DFT results

Task: estimate the HSE06 hybrid DFT result for a vacant Si site near the interface between a SiO<sub>2</sub> overlayer and Si<sub>0.75</sub>Ge<sub>0.25</sub>(001) constrained to the in-plane lattice of Si (at a depth of 0.6 Å in the Si<sub>0.75</sub>Ge<sub>0.25</sub> from interface 2, with 2 O + 2 Si as nearest neighbors) (remark: one site in one model; a metastable level; includes a wider rearrangement of the stack; not converged with the cell's size; this method missed its lab check).
Answer: vertical level above valence band of Si0.75Ge0.25 (charge -1 to -2) 0.99 eV, relaxation energy after the vertical transition (charge -1 to -2) 0.23 eV and mass-weighted displacement ΔQ between the charge states (-1/-2) 2.7 amu^½ Å

Task: estimate the HSE06 hybrid DFT result for a Si vacancy near the interface of pseudomorphic Si<sub>0.75</sub>Ge<sub>0.25</sub> on Si(001) (at a depth of 0.7 Å in the Si<sub>0.75</sub>Ge<sub>0.25</sub> from interface 1, with 1 Ge + 3 Si as nearest neighbors) (remark: one site in one model; this method missed its lab check; includes rebonding).
Answer: vertical level above valence band of Si0.75Ge0.25 (charge -1 to -2) 0.98 eV, relaxation energy after the vertical transition (charge -1 to -2) 0.29 eV, vertical level above valence band of Si0.75Ge0.25 (charge -2 to -1) 0.42 eV, relaxation energy after the vertical transition (charge -2 to -1) 0.27 eV and mass-weighted displacement ΔQ between the charge states (-1/-2) 7.1 amu^½ Å